Computed values

CH₂CHCH₂ adsorbed on Mo(321) (supercell area of 1.11 nm²) was studied in RPBE//rev-vdW-DF2, where its mean reaction energy per adsorbate for forming the adlayer from CH₄(g) and H₂(g), at 6.3 nm⁻² equals 3.68 eV and its mean reaction energy per adsorbate for forming the adlayer from CH₄(g) and H₂(g), at 7.2 nm⁻² equals 3.84 eV.
formation of TiCl₃* and H₂* from TiHCl₃* and H* on Al-terminated γ-TiAl(110) was studied in optB88-vdW//rev-vdW-DF2 (remark: this method puts whole depositions too far uphill), where its reaction energy for separately adsorbed reactants and products equals 1.07 eV.
Within harmonic transition-state theory on r2SCAN+rVV10//rev-vdW-DF2, the reaction Ir(EtCp)(chd)* → Ir(EtCp)* + chd* on Ir(211) precovered with 1.6 (EtCp) per nm² (1.82 nm² cell, chd: 1,3-cyclohexadiene) (remark: the same calculation in rev-vdW-DF2 missed its lab check on clean surfaces' barriers; may be too fast, as any rise to the separated fragments isn't counted) is found to have a log10 k_fwd (s⁻¹) at 200 °C of 6.1, a log10 k_fwd (s⁻¹) at 300 °C of 7.3, a log10 k_fwd (s⁻¹) at 400 °C of 8.3 and a log10(s_r) at 300 °C, with s_r the reactive sticking coefficient without blocking by the layer of 0.0.
Within PBEsol ΔSCF on r2SCAN+rVV10 geometries, a surface Si atom (bonded to 3 N, and to Cl of the adsorbate; 0.3 Å below the adsorbate-free surface's top heavy atom) beside intact adsorbed HCl on bare β-Si3N4(0001) (coverage 0.67 per nm²) (remark: its lab check passed, but had no case like this; the surface is metastable, as it has a lower form; at best metastable, as a reacted form is lower) is found to have an E_B(Si 2p3/2) (adsorbate-free surface E_vac = 0, calibrated to one experimental line) of 107.22 eV and a Si 2p3/2 core-level shift with respect to the substrate line of 0.49 eV.
Within transition-state theory on HSE06-D3(BJ)//r2SCAN+rVV10, Mo(CO)6 adsorbed on a full inhibitor layer of CF3COOH (bound by CF3COOH + OH* → C2O2F3* + H2O; 3.4 per nm²), less one molecule per cell, on amorphous SiO₂ film surface with an areal OH density of 4.1/nm² (in-plane cell area 1.45 nm², pressure of the gas 10 Pa) (remark: not checked against measurements; one patch of a glass that a learned potential made; the slab has a lower form; with estimated vibrations) is found to have a base-10 logarithm of the equilibrium fractional coverage of the intact adsorbate at 250 °C, without reactions of -7.4.
Within HSE06 ΔSCF on r2SCAN+rVV10 geometries, a surface Zn atom (bonded to 3 O, and to N of the adsorbate; 1.0 Å below the adsorbate-free surface's top heavy atom) beside intact adsorbed SiMe2(NMe2)2 on am-InGaZnO₄ with a surface OH concentration of 6.9 per nm² (coverage = 0.86/nm2) (remark: its lab check passed, but had no case like this; one small patch, and a learned potential made the glass; the surface is metastable, as it has a lower form; a bond of the surface opens) is found to have a Zn 2p3/2 core-level shift with respect to the substrate line of -0.04 eV.
An In atom (bonded to 6 O at 2.04 to 2.54 Å) in amorphous InGaO_x (In/Ga = 3/1) (defect-free quenched configuration #3) was studied in LAK on r2SCAN geometries (remark: such values missed their lab check, which had only other elements; a learned potential made the glass), where its C_Q (e²qQ/h) of ¹¹⁵In equals -372 MHz.
Within r2SCAN+rVV10, one NO molecule in Si₃₀C₁₀O₅₅H₃₀ supercell representing OSG (SiCOH) with 1 terminal methyl per 3 Si (energetically preferred site in one glass model, centered 2.87 Å from the nearest atom of the unperturbed network, closest approach O–H at 2.79 Å, guest at rest) (remark: the glass is a bond-switching model; the search can miss sites where the gas takes an electron or reacts) is found to have a highest harmonic frequency of the guest (host atoms fixed) of 1980 cm-1, a 2nd highest harmonic eigenfrequency of the guest with the glass immobilised of 110 cm-1, a 3rd highest harmonic frequency of the guest (host atoms fixed) of 80 cm-1, a 4th highest guest harmonic frequency in the frozen-host approximation of 70 cm-1, a 5th highest guest harmonic frequency in the frozen-host approximation of 60 cm-1 and a 6th highest guest harmonic frequency in the frozen-host approximation of 50 cm-1.
Within rev-vdW-DF2, CH₂CHC(O)CHCHCHC on Ni(111) (remark: close to its periodic image, so may depend on the cell's size) is found to have a net Bader charge of the adsorbate of -1.14 e, a ΔΦ upon adsorption (1 adsorbate per 0.85 nm²) of -0.85 eV and a top harmonic vibrational frequency of the adsorbed species of 3040 cm-1.
A Nb interstitial defect (Nbᵢ) in diamond cubic elemental silicon (charge +1, spin 1, about C3v symmetry, nucleus: Si with 4 Si at 2.33 to 2.44 Å and 1 Nb at 2.49 Å, 2.49 Å from the atom with the most spin, mean of 3 alike) was studied in r2SCAN on HSE06 geometries (remark: sensitive to the k-mesh; the isotropic part lacks core polarization), where its ²⁹Si isotropic hyperfine coupling constant equals 13.2 MHz and its anisotropic ²⁹Si hyperfine constant b (A∥ = a + 2b) equals 0.91 MHz.
Within r2SCAN+rVV10, B-substituted wurtzite Al₀.₇₅Sc₀.₂₅N (8.33% cation-site substitution) ((0001) epitaxial film, -3% biaxial strain, alloy modeled by one Al₃₂Sc₁₂B₄N₄₈ SQS) (remark: this method missed its lab check) is found to have a k_t^2 of 6.6 %.
Within HSE, Sn on Zr's site in monoclinic ZrO2 in P21/c (in its lowest form at each charge) (remark: not checked against measurements) is found to have a formation energy relative to the unstrained crystal at -1.5% hydrostatic volume strain, charge -2, Fermi energy at the valence band edge of 272 meV, a formation energy relative to the unstrained crystal at +1.5% hydrostatic volume strain, charge -2, Fermi energy at the valence band edge of -253 meV, a change in defect formation energy at -2% biaxial strain in the (001) plane for charge state -2, with the Fermi level at the VBM of 534 meV, a change in defect formation energy at +2% biaxial strain in the (001) plane for charge state -2, with the Fermi level at the VBM of -550 meV, a formation energy change ΔE_form at the VBM for defect charge -2 (uniaxial stress ∥ [100], -1% strain) of 147 meV and a formation energy change ΔE_form at the VBM for defect charge -2 (uniaxial stress ∥ [100], +1% strain) of -152 meV.
A C interstitial defect (Cᵢ) in monoclinic hafnium dioxide (overall spin moment 0 μB when the defect charge is +4, 1 μB when it is +3, metastable arrangement when it is +3) was studied in HSE (remark: one charge is never the lowest (negative U); such energies were too low in their lab check), where its vertical photoionization energy for electron emission from charge state +3 equals 2.46 eV.
Within PBE0-D3(BJ), the gas-phase reaction TiCp2Cl2 + H2 → TiCp2HCl + HCl is found to have a transition-state imaginary wavenumber (magnitude) of 285 cm-1, a H···H separation in the TS geometry for the bond undergoing cleavage of 0.857 angstrom, an interatomic distance between titanium and chlorine in the transition state, for the bond that breaks of 3.244 angstrom, a transition-state Cl-H bond length (bond being formed) of 1.814 angstrom and a transition-state Ti-H bond length (bond being formed) of 1.868 angstrom.
Within LAK, interstitial O in a stack with an a-HfO₂ dielectric, TiN(111) top and bottom electrodes and 5.2 extra O per nm² (in the electrode, 2.5 Å from interface 1, 8.6×10¹³ cm⁻²) (remark: one site in one model; only metastable here; includes a wider rearrangement of the stack; only its sign was checked against measurements) is found to have a change in n-type Schottky barrier height, ΔSBH_n (positive with rising EWF) of -0.03 eV.
Within r2SCAN+rVV10//PBE0-D3(BJ), the gas-phase reaction Al(Me-amd)(CH3)2 → Al(CH3NC(CH2)NCH3)(CH3) + CH4 (Me-amd: N,N'-dimethylacetamidinate) (remark: the same calculation in ωB97M-V missed its lab check on main-group barriers) is found to have an activation enthalpy at 298 K (one step) of 233.2 kJ/mol.
the gas-phase DEA pathway of GeCl₃(NCO) with GeCl₃⁻ as the ionic fragment and NCO as the neutral fragment was studied in B2GP-PLYP-D3(BJ)//ωB97X-D3(BJ) (remark: not checked against measurements), where its thermodynamic threshold energy at 0 K equals 0.23 eV.
Within HSE, a W atom occupying a Mg lattice site (WMg) in sellaite (magnesium difluoride) (remark: spin-orbit coupling matters here, and is left out; less sure for a partly filled d or f shell; the carriers may be the host's own; a charge may not be stable; the host's gap may be too narrow) is found to have an ε(+3/+4) − E_v of 0.37 eV, an E_c − ε(+3/+4) of 9.10 eV, an ε(+2/+3) − E_v of 1.72 eV and an E_c − ε(+2/+3) of 7.75 eV.
An N atom (in C9H24HfN3; bonded to 2 C and Hf) of the adsorbed product of the step Hf(NEtMe)4 → Hf(NEtMe)3* + NEtMe* on bare TiN(100) (coverage 0.86 per nm²) was studied in RPBE ΔSCF on r2SCAN+rVV10 geometries (remark: not checked against measurements; the product may have lower forms; the hole is probably overscreened in this small cell), where its core-level N 1s binding-energy shift (relative to N bonded to 2 C and Hf in gaseous Hf(NEtMe)4, after adding the adsorbate-free surface's work function) equals -1.04 eV.
Within HSE, monoclinic Hf₀.₅Zr₀.₅O₂, space group P21/c, with Ga on 6.25% and Ta on 6.25% of cation sites (stress-free, Hf₁₄Zr₁₄Ga₂Ta₂O₆₄ SQS supercell, one configuration) (remark: not checked against measurements) is found to have a smallest of the three pseudocubic lattice parameters of 5.114 angstrom, a length of the middle pseudocubic axis of 5.143 angstrom and a long-axis lattice parameter of the pseudocubic cell of 5.315 angstrom.
the aqueous cleavage of the Y-O bond of YCl2(H2O)-OY(OH)2(H2O) (a cluster model of Y2O3) by HF (3 further explicit waters, etchant at 1 mol/L, a path on which the metal first binds the new group) was studied in ωB97M-V/SMD//B3LYP-D4 (remark: this method missed its lab check; includes the metal's uptake of water; the metal may hold too few waters; forms with a further bridge, which can be much lower, were left out), where its ΔG(separated reactants → product complex) at 25 °C equals -94.3 kJ/mol.
Within r²SCAN, hydrogen interstitial (H_i) in a-In-Ga-Zn-O with In:Ga:Zn = 1:2:1 (q = -1, O–H group with O–Ga = 1.88, 2.04 Å and H···O = 2.46 Å to the next O) (remark: a learned potential made the glass; this method's wavenumbers just missed their lab check) is found to have an ω(O-H), harmonic stretch of 3737 cm-1, an O–H bond length of 0.966 angstrom and a H Bader charge of 0.61 e.
An O atom (bonded to 2 In and 2 Zn; 3.79 Å from the defect) at interstitial H (charge -1; as a hydroxyl; nearest metals Zn at 2.4 Å, Zn at 2.5 Å, In at 2.7 Å, Zn at 2.8 Å and Zn at 3.3 Å) in a-In–Ga–Zn–O with cation ratio In:Ga:Zn = 1:1:2 was studied in r²SCAN (remark: not checked against measurements; a learned potential made the glass; metals trap two of the electrons, and in HSE06 such forms are almost never as stable as charge +1; includes a lasting rearrangement of the glass; without the cell's charged background, about 0.2 eV higher per unit of positive charge; with the core hole its sign may differ), where its ΔE_B(O 1s, initial state) with respect to the pristine-film O average equals -0.45 eV and its initial-state contribution to the O 1s binding energy shift, referenced to the same atom with no defect present equals 0.12 eV.
Within HSE06 ΔSCF on r2SCAN geometries, an O atom (neighbours In at 2.07 Å (which has 5 O), In at 2.11 Å (5 O), In at 2.12 Å (5 O)) in a-In–Ga–Zn–O with cation ratio In:Ga:Zn = 3:1:1 (defect-free quenched configuration #2) (remark: not checked against measurements; a learned potential made the glass) is found to have an O 1s chemical shift in binding energy, referenced to the average of all O sites in the defect-free film of -0.44 eV.
Within PBE0-D3(BJ), gaseous BiH2(tBu) is found to have a r(Bi-H) between the central atom and the ligand of 1.791 angstrom, a r(Bi-C) between the central atom and the ligand of 2.294 angstrom, an IAO atomic charge at the Bi centre of 0.38 e and an atoms-in-molecules (AIM) charge of the central Bi atom of 0.83 e.
Within CCSD(T)//ωB97X-D3(BJ), the gas-phase dissociative electron attachment e⁻ + IrCl(OH) → IrCl⁻ + OH (remark: not checked against measurements; a ground state's spin is unsure) is found to have a thermodynamic threshold energy at 0 K of 1.87 eV.
Within CCSD(T) with measured sublimation enthalpies, the reaction RuCl4(g) + 2 H2(g) → Ru(s) + 4 HCl(g) is found to have an enthalpy of reaction at 298 K of -2.94 eV.
the gas-phase reaction Ba(NEt2)2 → Ba(NEt2) + NEt2 was studied in a collision-limit estimate on r2SCAN-D4//PBE0-D3(BJ) (remark: not checked against measurements), where its log10 of the upper limit to the high-pressure-limit rate constant (s⁻¹) at 200 °C equals -8.1, its log10 of the upper limit to the high-pressure-limit rate constant (s⁻¹) at 300 °C equals -3.2 and its log10 of the upper limit to the high-pressure-limit rate constant (s⁻¹) at 400 °C equals 0.2.
a single Rh adatom on Rh(111) with a 3:1 Rh:Sn mixed surface layer was studied in RPBE (remark: not checked against measurements; the added element's arrangement is assumed), where its surface migration energy by the hopping mechanism, easiest direction equals 0.265 eV.
SiIOH* → OH* + SiI* on Si-terminated tetragonal MoSi₂(112) was studied in harmonic transition-state theory on RPBE//rev-vdW-DF2 (remark: no saddle, as the path falls straight to the products; further bonds break past the saddle), where its log10 k_fwd (s⁻¹) at 200 °C equals 11.5, its log10 k_fwd (s⁻¹) at 300 °C equals 11.7 and its log10 k_fwd (s⁻¹) at 400 °C equals 11.9.
the reaction Al(CH3CH(CH2)CH3)(Cp)* → Al(CH3CH(CH2)CH3)* + (Cp)* on Al-terminated RuAl(100) was studied in harmonic transition-state theory on RPBE//rev-vdW-DF2, where its log10 k_fwd (s⁻¹) at 200 °C equals 8.9, its log10 k_fwd (s⁻¹) at 300 °C equals 9.8, its log10 k_fwd (s⁻¹) at 400 °C equals 10.5 and its log10 of the reverse rate constant in s⁻¹ at 300 °C, per site at unit coverages equals 8.7.
gaseous Fe(C4H6)⁻ (quartet, anion of: (butadiene)iron) was studied in B2GP-PLYP-D3(BJ)//ωB97X-D3(BJ) (remark: a ground state's spin is unsure), where its ΔE(quartet → sextet) excluding zero-point energy equals -0.07 eV.